Computed values

F$_{2}$/Pt(111), clean surface, coverage 0.94 per nm², reacted: split into 2 × F (on Pt), 1 F-F bond opened / r2SCAN+rVV10 / E$_{c}$^nl contribution to E$_{ads}$ -0.16 eV
Ti on Mo's site beside O on S's site in free-standing monolayer 2H-MoS2 / r2SCAN+rVV10 (remark: such values missed their lab check) / (0/+) level relative to the valence band maximum -0.24 eV / (0/+) level's depth below the conduction band minimum 2.01 eV / charge-state transition energy E(+1/0) on the absolute vacuum scale -6.40 eV / (-/0) level relative to the valence band maximum 0.79 eV / (-/0) level's depth below the conduction band minimum 0.98 eV / charge-state transition energy E(0/-1) on the absolute vacuum scale -5.37 eV
hydrogen interstitial in a-Ga$_{2}$O$_{3}$, Ga-bound H in charge state -1, bond length 1.52 Å, min. H···O separation 2.41 Å / r²SCAN (remark: a learned potential made the glass; this method's wavenumbers just missed their lab check) / largest harmonic wavenumber of the hydrogen vibrations 2103 cm^-1 / Bader charge on H -0.35 e
gas-phase dissociative ionization e⁻ + SiEt(OMe)2 → Si(OMe)2⁺ + C2H5 + 2 e⁻ / r2SCAN-D4//ωB97X-D3(BJ) (remark: not checked against measurements) / E$_{th}$ (thermochemical, 0 K) 9.86 eV